{"compound": "AgCd2GaTe4", "space_group": "I-42m", "method": "r2SCAN+rVV10", "rms vibrational amplitude of silver in the c direction at 298 K [angstrom]": 0.179, "rms thermal displacement of Ag atoms normal to the c axis at 298 K [angstrom]": 0.174, "rms vibrational amplitude of cadmium in the c direction at 298 K [angstrom]": 0.152, "rms thermal displacement of Cd atoms normal to the c axis at 298 K [angstrom]": 0.154, "rms vibrational amplitude of gallium in the c direction at 298 K [angstrom]": 0.121, "rms thermal displacement of Ga atoms normal to the c axis at 298 K [angstrom]": 0.127}
{"compound": "Ca2PdZn2", "space_group": "Immm", "method": "DFT-r2SCAN", "relative increase in electrical resistivity with temperature at 300 K [% per K]": 0.35, "77 K resistivity [uOhm cm]": 3.8, "resistivity of a 8 nm nanowire along the most favorable of the three axes at 300 K [uOhm cm]": 27, "current-weighted electron mean free path at 300 K [nm]": 7.6, "transport relaxation time τtr (Drude model, 300 K) [fs]": 11, "electronic contribution to the thermal conductivity at 300 K (Wiedemann–Franz law) [W/m-K]": 37}
{"compound": "C4H6O6Zn", "space_group": "P2_1/c", "method": "r2SCAN+rVV10 and r2SCAN", "electron Fröhlich coupling constant": 7.83, "effective longitudinal optical phonon frequency [meV]": 49}
{"compound": "YGaTeO6", "space_group": "P-31c", "system": "evaluated at temperature T = 600 K", "method": "DFT-r2SCAN", "median MFP of heat-carrying phonons [nm]": 24, "median group velocity of heat-carrying phonons [km s⁻¹]": 3.4, "median τph (heat carriers) [ps]": 5.8}
{"compound": "L10 NiCu", "space_group": "P4/mmm", "method": "DFT-r2SCAN", "linear thermal expansion coefficient αa at 300 K [10⁻⁶/K]": 11.7, "b-axis CTE at 300 K [10⁻⁶/K]": 11.7, "linear thermal expansion coefficient along the c axis at 300 K [10⁻⁶/K]": 15.7}
{"compound": "La5Cu5O13", "space_group": "P4/m", "method": "DFT-r2SCAN", "remark": "has imaginary modes; without LO-TO splitting", "highest-frequency Γ mode without LO–TO splitting [1/cm]": 606}
{"compound": "ordered Mg0.5Zn0.5Se", "space_group": "Pmc2_1", "method": "r2SCAN+rVV10", "Zn–Se nearest-neighbor distance [angstrom]": 2.44, "Mg–Se nearest-neighbor distance [angstrom]": 2.55}
{"compound": "RbMg(CO3)F", "space_group": "P-62m", "method": "DFT-r2SCAN", "electron Fröhlich coupling constant": 3.76, "binding energy of the electron polaron [meV]": 185, "electron-polaron mass m_pol [m0]": 1.3, "hole–LO-phonon Fröhlich coupling αh": 9.79, "effective longitudinal optical phonon frequency [meV]": 46}
{"compound": "CaAl2SiO6", "space_group": "Cc", "method": "DFT-r2SCAN", "electronic dielectric constant": 3.00, "ionic contribution to the dielectric constant": 5.86, "n": 1.73, "optical anisotropy Δn": 0.033, "R (below Eg)": 0.072, "optical polarizability [Å³ per formula unit]": 10.0, "experiment": "CaAl2SiO6 (clinopyroxene, C2/c): refractive index 1.735 (at 589 nm, greatest principal value)"}
{"compound": "WMoTe2Se2", "space_group": "P-6m2", "system": "evaluated at temperature T = 300 K", "method": "r2SCAN+rVV10", "κph [W/m-K]": 22, "κL (isotopically pure) [W/m-K]": 24, "polycrystalline lattice thermal conductivity (100 nm grain size) [W/m-K]": 11, "thermal diffusivity due to phonons [mm²/s]": 13, "volumetric heat capacity at constant volume [MJ/(m³ K)]": 1.69, "heat-capacity-weighted anharmonic phonon linewidth as a percentage of frequency": 0.34}
{"compound": "Rb2Sn2O3", "space_group": "R-3m", "method": "DFT-r2SCAN", "energy above the convex hull [meV atom⁻¹]": 0.0, "E_coh [eV per atom]": 3.93, "calculated density [g/cc]": 4.65, "SOC-corrected formation energy [eV per atom]": -1.565}
{"compound": "β-lithium aluminide", "method": "HSE06+SOC", "thermopower of the undoped material at 300 K assuming DOS-proportional scattering [uV/K]": 47, "thermopower of the undoped material at 600 K assuming DOS-proportional scattering [uV/K]": 73, "thermopower of the undoped material at 900 K assuming DOS-proportional scattering [uV/K]": 72}
{"compound": "TlTbTe2", "space_group": "R-3m", "system": "negative charge carriers (e⁻)", "method": "DFT-HSE06", "thermoelectric power at 300 K and a carrier density of 1e+18 cm⁻³ [uV/K]": -598, "thermoelectric power at 300 K and a carrier density of 1e+19 cm⁻³ [uV/K]": -400, "thermoelectric power at 300 K and a carrier density of 1e+20 cm⁻³ [uV/K]": -208, "thermoelectric power at 300 K and a carrier density of 1e+21 cm⁻³ [uV/K]": -55}
{"compound": "K2Ti(IO3)6", "space_group": "R-3", "method": "DFT-r2SCAN", "frequency of the highest polar LO mode [1/cm]": 830}
{"compound": "CuAlGeSe4", "space_group": "I-4", "method": "HSE06+SOC", "thermopower of the undoped material at 900 K assuming DOS-proportional scattering [uV/K]": -756}
{"compound": "hexagonal samarium orthophosphate", "method": "DFT-r2SCAN", "Sm RMS displacement per axis at 0 K [angstrom]": 0.032, "P RMS displacement per axis at 0 K [angstrom]": 0.040, "O RMS displacement per axis at 0 K [angstrom]": 0.059}
{"compound": "NiPt(CN)6 (nickel hexacyanoplatinate)", "space_group": "Fm-3m", "method": "r2SCAN and HSE06", "wavenumber ν̃ of the most intense IR line [1/cm]": 463, "integrated IR intensity (strongest peak) [km/mol]": 429, "total intensity of the IR-active modes [km/mol]": 807, "frequency of the highest polar LO mode [1/cm]": 2295}
{"compound": "Na2AgAs", "space_group": "Cmcm", "method": "r2SCAN+SOC", "remark": "The undoped crystal's own electrons and holes change the coefficient by 10 μV/K or more up to 10¹⁸ per cm³ at 900 K, and the second set's often at heavier doping and lower temperature too. Those values hang on the gap, and on giving electrons and holes the same relaxation time. r2SCAN usually makes a gap too narrow. HSE06 gives these bands a gap of 1.22 eV", "undoped conductivity σ along lattice vector a divided by scattering time τ at 600 K [×10¹⁸ per Ω m s]": 0.00024, "undoped conductivity σ along lattice vector a divided by scattering time τ at 900 K [×10¹⁸ per Ω m s]": 0.012, "intrinsic electrical conductivity in the b direction divided by the relaxation time at 600 K [×10¹⁸ per Ω m s]": 0.00020, "intrinsic electrical conductivity in the b direction divided by the relaxation time at 900 K [×10¹⁸ per Ω m s]": 0.012, "undoped electrical conductivity over relaxation time along the c axis at 600 K [×10¹⁸ per Ω m s]": 0.0011, "undoped electrical conductivity over relaxation time along the c axis at 900 K [×10¹⁸ per Ω m s]": 0.055}
{"compound": "FeTi4(PO4)6", "space_group": "P-1", "system": "at 300 K", "method": "r2SCAN+U", "grain-interior phonon thermal conductivity parallel to a at 100 nm grain size [W/m-K]": 1.8, "phonon thermal conductivity in the b direction inside one 100 nm grain [W/m-K]": 1.8, "c-axis lattice thermal conductivity of a single 100 nm grain [W/m-K]": 1.8}
{"compound": "CeZnSbO", "space_group": "P4/nmm", "system": "evaluated at temperature T = 300 K", "method": "DFT-r2SCAN", "κL along a [W/m-K]": 3.1, "κL along b [W/m-K]": 3.1, "lattice thermal conductivity along [001] [W/m-K]": 1.0}
{"compound": "LiNbO3-type magnesium metatitanate", "space_group": "R3c", "method": "DFT-r2SCAN", "Mg RMS displacement per axis at 0 K [angstrom]": 0.049, "Ti RMS displacement per axis at 0 K [angstrom]": 0.037, "O RMS displacement per axis at 0 K [angstrom]": 0.053}
{"compound": "ZrTe5", "space_group": "Cm", "system": "electrons", "method": "HSE06+SOC", "thermoelectric power at 900 K and a carrier density of 1e+18 cm⁻³ [uV/K]": 11, "thermoelectric power at 900 K and a carrier density of 1e+19 cm⁻³ [uV/K]": -129, "thermoelectric power at 900 K and a carrier density of 1e+20 cm⁻³ [uV/K]": -242, "thermoelectric power at 900 K and a carrier density of 1e+21 cm⁻³ [uV/K]": -104}
{"compound": "alpha-tellurium dioxide", "space_group": "P4_12_12", "system": "O 1s level", "method": "DFT-HSE06", "binding energy with respect to the top of the valence band [eV]": 527.48}
{"compound": "SrTeS2", "space_group": "C2/c", "system": "negative charge carriers (e⁻)", "method": "HSE06+SOC", "thermoelectric power at 900 K and a carrier density of 1e+18 cm⁻³ [uV/K]": -631, "thermoelectric power at 900 K and a carrier density of 1e+19 cm⁻³ [uV/K]": -435, "thermoelectric power at 900 K and a carrier density of 1e+20 cm⁻³ [uV/K]": -252, "thermoelectric power at 900 K and a carrier density of 1e+21 cm⁻³ [uV/K]": -124}